We ran DFT (r2SCAN) on the platinum nickel silicide PtNi3Si4 (space group Pm) and found that its density of electronic states g(E) within roughly 0.2 eV on either side of the Fermi level is 0.259 states/eV per atom.

We ran DFT (PBE) on the lanthanum indium tin silicide La4InSnSi4 (space group P4/m) (under an applied pressure of 6 GPa) and found that its density of electronic states g(E) within roughly 0.2 eV on either side of the Fermi level is 0.447 states/eV per atom.

When CsCl-type MgSc is calculated with DFT (PBEsol), the density of electronic states g(E) within roughly 0.2 eV on either side of the Fermi level is 1.226 states/eV per atom, the average Fermi velocity is 3.219 10⁵ m/s, the isotropic shear modulus μ (Hill approximation) is 29.51 GPa, the Young's modulus (Voigt–Reuss–Hill average) is 74.45 GPa, the C11 is 66.51 GPa and the C12 is 44.85 GPa.

We ran DFT (LDA) on L12 TiPt3 ((001)-plane biaxial strain: -2.4%) and found that its density of electronic states g(E) within roughly 0.2 eV on either side of the Fermi level is 0.416 states/eV per atom and its average Fermi velocity is 2.776 10⁵ m/s.

We ran optB88-vdW on PtCoO2 (space group R-3m) (-2.25% biaxial strain in the (0001) plane, other dimensions held) (remark: doubtful) and found that its density of electronic states g(E) within roughly 0.2 eV on either side of the Fermi level is 0.183 states/eV per atom.

When Li2CdPb intermetallic (space group Fm-3m) is calculated with revPBE, the density of electronic states g(E) within roughly 0.2 eV on either side of the Fermi level is 0.354 states/eV per atom and the average Fermi velocity is 10.24 10⁵ m/s.

We ran DFT (PBEsol) on Cu2GaAl2 intermetallic (space group P3m1) (under an applied pressure of 4 GPa) and found that its density of electronic states g(E) within roughly 0.2 eV on either side of the Fermi level is 0.281 states/eV per atom.

We ran DFT (PBEsol) on TiNiAl4 intermetallic (space group Amm2) (sheared by +1.5% between the [100] and [001] axes) and found that its density of electronic states g(E) within roughly 0.2 eV on either side of the Fermi level is 0.544 states/eV per atom, its ΔE vs. the undeformed cell is 0.944 meV/atom and its shearing stress is 1.402 GPa.

When the tin niobium telluride SnNbTe4 (space group P-6m2) is calculated with optB88-vdW, the density of electronic states g(E) within roughly 0.2 eV on either side of the Fermi level is 0.958 states/eV per atom.

When Nb2Mo3 (space group C2/m) (+1% uniaxial strain along [100]) is calculated with DFT (PBEsol), the density of electronic states g(E) within roughly 0.2 eV on either side of the Fermi level is 0.546 states/eV per atom, the ΔE vs. the undeformed cell is 1.058 meV/atom and the tension-positive uniaxial stress is 1.947 GPa.

When W3Pt intermetallic (space group P2/m) is calculated with SCAN, the density of electronic states g(E) within roughly 0.2 eV on either side of the Fermi level is 0.691 states/eV per atom.

When the tantalum tungsten molybdenum phosphide TaWMo2P4 (space group Pmm2) ((001)-plane biaxial strain: +1.6%) is calculated with revPBE, the density of electronic states g(E) within roughly 0.2 eV on either side of the Fermi level is 0.388 states/eV per atom.

We ran PBE+D3(BJ) on AuBSe2 (space group P3m1) (-4.5% biaxial strain in the (0001) plane) and found that its density of electronic states g(E) within roughly 0.2 eV on either side of the Fermi level is 0.205 states/eV per atom, its ΔE vs. the undeformed cell is 62.14 meV/atom and its average in-plane stress (tensile positive) is -13.04 GPa.

We ran SCAN on the tungsten niobium oxide WNbO4 (space group Cmmm) (-1% strain applied along the [010] axis) and found that its density of electronic states g(E) within roughly 0.2 eV on either side of the Fermi level is 0.464 states/eV per atom.

When the hafnium tungsten carbide Hf2WC3 (space group I4/mmm) is calculated with r²SCAN+SOC, the density of electronic states g(E) within roughly 0.2 eV on either side of the Fermi level is 0.339 states/eV per atom.

When RuCuAl4 intermetallic (space group P4/mmm) ((001)-plane biaxial strain: +2%) is calculated with DFT (PBEsol), the density of electronic states g(E) within roughly 0.2 eV on either side of the Fermi level is 0.352 states/eV per atom, the ΔE vs. the undeformed cell is 8.443 meV/atom and the average in-plane stress (tensile positive) is 4.052 GPa.

When Hf2AuAl3 intermetallic (space group R-3m) ((11-20)-plane biaxial strain: +2.4%) is calculated with DFT (LDA), the density of electronic states g(E) within roughly 0.2 eV on either side of the Fermi level is 0.698 states/eV per atom, the ΔE vs. the undeformed cell is 17.64 meV/atom and the average in-plane stress (tensile positive) is 6.803 GPa.

When WReSe3Te (space group P3m1) is calculated with DFT (LDA), the density of electronic states g(E) within roughly 0.2 eV on either side of the Fermi level is 0.413 states/eV per atom.

When MnNiB2P2 (space group Pm) ((010)-plane biaxial strain: +2.4%) is calculated with DFT (PBEsol), the density of electronic states g(E) within roughly 0.2 eV on either side of the Fermi level is 0.416 states/eV per atom, the spin polarization near the Fermi level is -11.36 %, the largest on-site spin moment is 1.524 μB, the ΔE vs. the undeformed cell is 12.76 meV/atom and the average in-plane stress (tensile positive) is 7.856 GPa.

We ran PBE+D3(BJ) on MoReS2Te2 (space group P3m1) and found that its density of electronic states g(E) within roughly 0.2 eV on either side of the Fermi level is 0.432 states/eV per atom.

We ran DFT (PBEsol) on LaYRu4Sb4 (space group C2/m) and found that its density of electronic states g(E) within roughly 0.2 eV on either side of the Fermi level is 0.499 states/eV per atom.

When MnFe2Pt3 intermetallic (space group P2/m) is calculated with DFT (PBEsol), the density of electronic states g(E) within roughly 0.2 eV on either side of the Fermi level is 0.670 states/eV per atom, the spin polarization near the Fermi level is -21.51 % and the largest on-site spin moment is 3.606 μB.

We ran revTPSS on the copper nickel lead sulfide Cu2NiPbS4 (space group I-4) (-1.6% strain applied along the [001] axis) and found that its density of electronic states g(E) within roughly 0.2 eV on either side of the Fermi level is 0.613 states/eV per atom.

When the titanium zirconium telluride TiZrTe4 (space group P2/m) (-2.4% strain applied along the [010] axis) is calculated with rev-vdW-DF2 (remark: doubtful), the density of electronic states g(E) within roughly 0.2 eV on either side of the Fermi level is 0.383 states/eV per atom.

When ThRu2Sn2 intermetallic (space group I4/mmm) is calculated with AM05, the density of electronic states g(E) within roughly 0.2 eV on either side of the Fermi level is 0.496 states/eV per atom.

We ran DFT (PBE) on MoOS (space group P4/nmm) (in the ZrOS lattice) and found that its density of electronic states g(E) within roughly 0.2 eV on either side of the Fermi level is 1.268 states/eV per atom.

We ran DFT (LDA) on SbRuFe2O6 (space group R3) and found that its density of electronic states g(E) within roughly 0.2 eV on either side of the Fermi level is 0.638 states/eV per atom, its spin polarization near the Fermi level is -41.18 % and its largest on-site spin moment is 3.494 μB.

We ran DFT (PBEsol) on InGa2PBi2 (space group I-4m2) and found that its density of electronic states g(E) within roughly 0.2 eV on either side of the Fermi level is 0.158 states/eV per atom.

When CoNiGeSi (space group P21/m) (-4.5% biaxial strain in the (001) plane) is calculated with DFT (PBE) (remark: doubtful: the average over energy may be far from the value at the Fermi level itself, and can even change the other way), the density of electronic states g(E) within roughly 0.2 eV on either side of the Fermi level is 0.384 states/eV per atom.

We ran vdW-DF2 on B11 TiAg (space group P4/nmm) (remark: doubtful) and found that its density of electronic states g(E) within roughly 0.2 eV on either side of the Fermi level is 0.547 states/eV per atom and its average Fermi velocity is 3.332 10⁵ m/s.

We ran DFT (PBE) on Zn2SnPCl3 (space group P4/mmm) and found that its density of electronic states g(E) within roughly 0.2 eV on either side of the Fermi level is 0.168 states/eV per atom.

We ran DFT (PBEsol) on RuCoPtNi intermetallic (space group Pmm2) (remark: doubtful) and found that its density of electronic states g(E) within roughly 0.2 eV on either side of the Fermi level is 1.251 states/eV per atom, its average Fermi velocity is 2.681 10⁵ m/s, its spin polarization near the Fermi level is -9.51 % and its largest on-site spin moment is 1.080 μB.